DFT results

r2SCAN+rVV10 gives Ge2H6 adsorbed on Si<sub>0.5</sub>Ge<sub>0.5</sub>(100)-(2×1):H (1 H per dimer atom) (surface cell area 1.22 nm²) (remark: one random arrangement of the alloy) a shortest distance from the molecule's Ge to the surface's H of 2.86 Å.

DFT-r2SCAN predicts that an O atom (bonded to 1 In, 2 Ga and 1 Zn; 2.88 Å from the defect) at an O vacancy holding one H (charge +1; as H on metal; the missing O was bonded to 1 In, 1 Ga and 1 Zn; nearest metals Zn at 2.0 Å, Ga at 2.0 Å, In at 2.5 Å, Ga at 2.7 Å and Ga at 3.1 Å) in am-InGaZnO<sub>4</sub> (remark: such values missed their lab check; a learned potential made the glass) has a quadrupole coupling C_Q of ¹⁷O of 3.56 MHz and a field-gradient asymmetry η of 0.73.

HSE06 at r2SCAN's lattice predicts that the point defect F<sub>O</sub> in sinoite (disilicon dinitride oxide) (q = -1, point group C1) has a bond length F-Si (at the defect) of 1.755 Å.

r2SCAN ΔSCF on r2SCAN+rVV10 geometries gives a surface Ru atom (bonded to 6 Al and 4 Ru, and to Cl of the adsorbate; 0.1 Å above the adsorbate-free surface's top heavy atom; one of 2 alike) beside reacted BCl3 (split into BCl2 (on Ru) and Cl (on Al and Ru)) on RuAl(110) (clean surface) (adsorption density 1.00 nm⁻²) (remark: its lab check passed, but had no case like this; other products may be lower) a core-level Ru 3d5/2 binding-energy shift (relative to the substrate's own line) of -0.01 eV, an initial-state part of the Ru 3d5/2 shift (relative to the substrate's own line) of 0.14 eV and a final-state (screening) part of the Ru 3d5/2 shift (relative to the substrate's own line) of -0.15 eV.

r2SCAN + T-matrix and Boltzmann transport gives the point defect Al<sub>i</sub> in diamond cubic elemental silicon ([defect] = 1×10²⁰ cm⁻³, q = +1, ignoring scattering from mobile carriers) (remark: this method missed its lab check on dopants that give free carriers) a reduction of the lattice thermal conductivity at 300 K of 35 % and an added thermal resistivity at 300 K of 3.3 m K/kW.

ωB97M-V//r2SCAN+rVV10 predicts that the reaction O-H* + HfCp2Cl2 → O-Hf(C5H5)2Cl* + HCl (HfCp2Cl2 = dichlorobis(cyclopentadienyl)hafnium) at a full inhibitor layer of butanethiol (bound by BuSH + OH* → C4H9S* + H2O; 3.3 per nm²) on amorphous HfO<sub>2</sub> with 6.7 OH/nm² (surface cell area 1.19 nm²) (remark: not checked against measurements; from a constrained structure, not a true saddle; one patch of a glass that a learned potential made; the products lie above the transition state; the top may be a constrained point on the way into the layer) has a transition-state energy (relative to the separated reactants) of 0.65 eV and a shift of the transition-state energy by the inhibitor (inhibited less uninhibited surface, each at its best site) of 1.27 eV.

r2SCAN+rVV10 predicts that a Cl atom (in Cl3Hf; bonded to Hf; accepting an H bond from O; one of 3 alike) of the adsorbed product of the step O-H* + HfCl4 → O-HfCl3* + HCl on α-quartz SiO2(10-10) with 7.6 vicinal silanols per nm² (coverage 0.76 per nm²) (remark: the product may have lower forms) has a bond length Cl-Hf of 2.42 Å, a hydrogen-bond length from H to its acceptor (accepted from O) of 2.20 Å and a height above the adsorbate-free surface's top heavy atom of 2.0 Å.

PBE0-D3(BJ)//ωB97X-D3(BJ) gives the gas-phase dissociative ionization e⁻ + AlMeI → AlI⁺ + CH3 + 2 e⁻ (remark: not checked against measurements) a thermochemical threshold energy at 0 K of 10.25 eV.

transition-state theory on PBEsol predicts that the Cu monomer at an A step (square microfacet) on Rh(111) (remark: the same calculation in r2SCAN+rVV10 missed its lab check on barriers) has a rate per path of hopping along the step's foot (25 °C) of 7600 s⁻¹, a rate per path of hopping along the step's foot (100 °C) of 450000 s⁻¹, a rate per path of hopping along the step's foot (250 °C) of 4.7e+07 s⁻¹ and a rate per path of hopping along the step's foot (400 °C) of 6.3e+08 s⁻¹.

RPBE gives Mo at the (11-22)[1-100] symmetric tilt boundary in hexagonal close-packed Ru (solute coverage 1.06 atoms/nm²) (remark: the same calculation in r2SCAN missed its lab check) a segregation energy from its most stable site in bulk Ru (negative if bound) (most stable site) of -0.14 eV.

B2GP-PLYP-D3(BJ)//ωB97X-D3(BJ) gives the electron-induced heterolytic dissociation AsH<sub>2</sub>(SiH<sub>3</sub>) → AsH<sub>2</sub>⁻ + SiH<sub>3</sub>⁺ in the gas phase (remark: not checked against measurements) a thermochemical threshold energy at 0 K of 9.62 eV.

PBEsol on rescaled r2SCAN geometries predicts that a free-standing (110) nanofilm (thickness 1.14 nm) of cubic copper (Fm-3m) (number of atomic layers: 9, T: 300 K, transport axis: [001]) (remark: not checked against measurements) has a ballistic conductance per width (Fermi level shifted by -0.2 eV) of 13.9 G₀/nm, a ballistic conductance per width (Fermi level shifted by -0.1 eV) of 14.1 G₀/nm, a ballistic conductance per width (Fermi level shifted by +0.1 eV) of 14.3 G₀/nm and a ballistic conductance per width (Fermi level shifted by +0.2 eV) of 14.5 G₀/nm.

harmonic transition-state theory on RPBE//rev-vdW-DF2 predicts that the reaction HCl* + O* → OH* + Cl* on Mo(321) (remark: no saddle was found on the path) has a log10 of the backward rate constant in s⁻¹ (300 °C, per site at unit coverages) of -4.2.

harmonic transition-state theory on RPBE//rev-vdW-DF2 gives the reaction Hf(CH2)* → Hf* + CH2* on Hf/N-terminated HfN(100) (remark: the program warned about an electronic state) a log10 of the forward rate constant in s⁻¹ (200 °C) of -8.1, a log10 of the forward rate constant in s⁻¹ (300 °C) of -4.5, a log10 of the forward rate constant in s⁻¹ (400 °C) of -1.9 and a log10 of the backward rate constant in s⁻¹ (300 °C, per site at unit coverages) of 9.3.

HSE06 ΔSCF on r2SCAN geometries gives the point defect N<sub>C</sub> in cubic carbon (Fd-3m) (charge -1, atom: N with 3 C at 1.44 Å, part of the defect) (remark: such values missed their lab check) a core-level N 1s binding-energy shift (relative to N on C's site at charge +1) of -5.26 eV.

DFT-PBEsol predicts that AlN (wurtzite), Sc content 50% of all cation sites, Sc in alternate (0001) layers only (Al<sub>24</sub>Sc<sub>24</sub>N<sub>48</sub> periodic cell, no epitaxial constraint, relaxed lattice, free of domain walls) has an elastic constant C11 of 269 GPa, an elastic constant C12 of 127 GPa, an elastic constant C13 of 133 GPa, an elastic constant C33 of 170 GPa and an elastic constant C44 of 74 GPa.

DFT-r2SCAN predicts that a Zn atom (bonded to 4 O; 3.43 Å from the defect) at an O vacancy holding two H (charge +2; as one H on metal and a hydroxyl; the missing O was bonded to 4 In; nearest metals In at 2.0 Å, In at 2.1 Å, In at 2.4 Å, In at 2.6 Å and In at 3.5 Å) in amorphous InZnO_x (In/Zn = 1/1) (remark: such values missed their lab check; a learned potential made the glass) has a quadrupole coupling C_Q of ⁶⁷Zn of 12.6 MHz and a field-gradient asymmetry η of 0.75.

optB88-vdW//rev-vdW-DF2 predicts that the Si-terminated C49-TiSi<sub>2</sub>(021) slab (cell edges a < c < b) with adsorbed SiBr (remark: the same calculation in rev-vdW-DF2 missed its lab check) has a formation energy (against SiH4(g), HBr(g) and H2(g)) of -1.48 eV.

B2GP-PLYP-D3(BJ)//ωB97X-D3(BJ) gives the gas-phase dissociation NEtMe → CH3CH2NCH2 + H (parent molecule: ethylmethylaminyl radical) (remark: not checked against measurements) a bond dissociation energy at 0 K of 1.41 eV.

PBE0-D3(BJ)//ωB97X-D3(BJ) gives the gas-phase dissociation CuCl(SMe2) → CuCl + Me2S (remark: not checked against measurements) a bond dissociation energy at 0 K of 1.81 eV.

ωB97M-V/SMD//B3LYP-D4 predicts that the first transition state in the aqueous cleavage of the Al-O bond of Al(OH)2(H2O)-OAl(OH)2(H2O) (a cluster model of Al2O3) by Cl⁻ (3 further explicit waters, etchant at 1 mol/L, a path on which the metal first binds the new group; at this point: Al-Cl forms) has a Al-O Wiberg bond order (bond to the leaving group) of 0.41, an intrinsic atomic orbital charge on the central Al of 1.43 e, an intrinsic atomic orbital charge on the leaving O of -0.91 e and a Al-Cl Wiberg bond order (forming bond) of 0.33.

binary-encounter-Bethe (BEB) theory on Hartree-Fock orbitals with an ωB97M-V threshold predicts that gaseous Cr(PF3)2 (name: bis(trifluorophosphine)chromium) (remark: not checked against measurements; Hartree-Fock's electronic state may differ from DFT's) has a total electron-impact ionization cross section at 50 eV of 11.3 Å², a total electron-impact ionization cross section at 70 eV of 13.1 Å², a total electron-impact ionization cross section at 100 eV of 13.8 Å², a total electron-impact ionization cross section at 200 eV of 12.6 Å², a total electron-impact ionization cross section at 500 eV of 8.30 Å² and a total electron-impact ionization cross section at 1000 eV of 5.29 Å².

harmonic transition-state theory on r2SCAN+rVV10//rev-vdW-DF2 predicts that the reaction Ni(CH2CHCH2)(Cp)* → Ni(cyclo[CCHCHCHCH])(CH2CHCH2)* + H* on Al/Ni-terminated NiAl(110) precovered with 3.2 I per nm² (0.94 nm² cell) (remark: the same calculation in rev-vdW-DF2 missed its lab check on clean surfaces' barriers) has a log10 of the forward rate constant in s⁻¹ (200 °C) of 5.2, a log10 of the forward rate constant in s⁻¹ (300 °C) of 6.4, a log10 of the forward rate constant in s⁻¹ (400 °C) of 7.3 and a log10 of the reaction probability per collision from the gas (300 °C, if the layer doesn't block it) of -4.7.

ωB97M-V//ωB97X-D3(BJ) predicts that gaseous Bi(NH2)⁻ (anion of: amidobismuth) has a ground-state spin multiplicity of 2.

DFT-r2SCAN gives an extra Sb atom in organosilicate glass (SiCOH) with CH2 as a quarter of its bridges (charge 0, mean over cells' lowest sites) (remark: the glass is a bond-switching model) a Bader charge of Sb of 0.73 e and a net spin moment of 1 μB.

DD-PBE0 predicts that an interstitial N2 molecule in amorphous In2O3 (at a site beside a void where it rests at charge 0 as an N2 molecule, with N bonded to no metal, and N bonded to no metal, Fermi level at the conduction band minimum, against N2 gas) (remark: a learned potential made the glass; not checked against measurements; without dispersion; one site in one model) has a formation energy (charge 0) of 1.64 eV.

scalar-relativistic r2SCAN gives a two-atom system of uncharged Ar and Pb in free space (lead projectile, argon target at rest, energies in the laboratory system, classical scattering by the repulsive branch of the lowest state identified) (remark: not checked against measurements) a nuclear stopping cross section (at 619 eV) of 826 eV Å², a nuclear stopping cross section (at 1856 eV) of 1480 eV Å², a nuclear stopping cross section (at 6187 eV) of 2630 eV Å² and a nuclear stopping cross section (at 18560 eV) of 4030 eV Å².

DFT-r2SCAN predicts that In on Ga's site in wurtzite GaN (P63mc) (charge 0) (remark: such values missed their lab check, which had only other elements) has an initial-state Ga 2p binding-energy shift from the perfect crystal (mean over 10 atoms 3.2 Å from the defect's centre) of -0.02 eV and an initial-state Ga 2p binding-energy shift from the perfect crystal (one atom 5.2 Å from the defect's centre) of 0.05 eV.

optB88-vdW//r2SCAN+rVV10 gives the reaction [CH3O3S]* + MoCl5 → Cl* + [CH3O3S]MoCl4 at a full inhibitor layer of methanesulfonic acid (bound by MeSO3H + OH* → CH3SO3* + H2O; 3.6 per nm²) on amorphous Al2O3 with 7.2 OH per nm² (1.11 nm² cell) (remark: not checked against measurements; in the adsorbed product the ligand only bridges to the surface; one patch of a glass that a learned potential made; the slab has a lower form) a reaction energy (from the separated reactants to the adsorbed products) of -0.76 eV.

DFT-PBEsol gives the (77-5)/(-1 -1 11)[1-10] asymmetric tilt CSL boundary (Σ = 3) in B1-phase MgO (remark: from thin grains and few k-points, so it can be tenths of an eV off; the two grains' band edges are offset, which narrows the gap; a lower structure may exist) a highest occupied level relative to the bulk valence band maximum of 0.37 eV and a lowest empty level relative to the bulk conduction band minimum of -1.13 eV.

scalar-relativistic PBE0 predicts that a two-atom system of uncharged Mg and Pd in free space (lowest state found, head-on (180° c.m. scattering), c.m. energies) (remark: not checked against measurements) has a distance of closest approach (at 1 eV) of 1.787 Å, a distance of closest approach (at 3 eV) of 1.669 Å, a distance of closest approach (at 10 eV) of 1.466 Å, a distance of closest approach (at 30 eV) of 1.243 Å, a distance of closest approach (at 100 eV) of 0.985 Å and a distance of closest approach (at 300 eV) of 0.740 Å.

RPBE//rev-vdW-DF2 gives splitting of chemisorbed CH<sub>2</sub>NH into adsorbed CH<sub>2</sub>N and a hydrogen adatom on Si-terminated CoSi<sub>2</sub>(111) an activation barrier from the adsorbed reactant of 1.43 eV and an energy of the transition state relative to the gas-phase reactant of 0.55 eV.